formula, space group, functional, bulk modulus [GPa]
Sr4MnTi3O12, R-3m, r2SCAN+U, 187